Calculated properties

* orthorhombic Mg2ZnV2O8 [Cmce, orthorhombic]: HSE06 HSE06 BTE lattice thermal conductivity κL in the best-conducting direction at 300 K 3.65 W/m·K
* cubic PbTe2 [Pa-3, cubic], temperature: 300: HSE06 HSE06 BTE lattice thermal conductivity κL in the best-conducting direction at 300 K 0.46 W/m·K, average isotopically pure lattice thermal conductivity at 300 K (BTE, HSE06) 0.46 W/m·K, proportion of heat-carrying phonon scattering due to 4-phonon interactions at 300 K (Peierls-Boltzmann equation, HSE06 hybrid functional) 14.2 %, phonon MFP at 50% of cumulative κL at 300 K from the HSE06 Boltzmann transport equation 2.7 nm, a-axis lattice thermal conductivity at 300 K (BTE, HSE06) 0.46 W/m·K, κ_lat along the b axis at 300 K from the phonon Boltzmann equation in HSE06 0.46 W/m·K
* monoclinic Ca2Sn3O8 [C2/m, monoclinic]: HSE06 HSE06 BTE lattice thermal conductivity κL in the best-conducting direction at 300 K 12.62 W/m·K
* trigonal SnGe2O6 [P-31m, trigonal], temperature: 300: HSE06 HSE06 BTE lattice thermal conductivity κL in the best-conducting direction at 300 K 30.81 W/m·K, average isotopically pure lattice thermal conductivity at 300 K (BTE, HSE06) 31.33 W/m·K, proportion of heat-carrying phonon scattering due to 4-phonon interactions at 300 K (Peierls-Boltzmann equation, HSE06 hybrid functional) 1.8 %, phonon MFP at 50% of cumulative κL at 300 K from the HSE06 Boltzmann transport equation 110.3 nm, a-axis lattice thermal conductivity at 300 K (BTE, HSE06) 29.81 W/m·K, κ_lat along the b axis at 300 K from the phonon Boltzmann equation in HSE06 29.81 W/m·K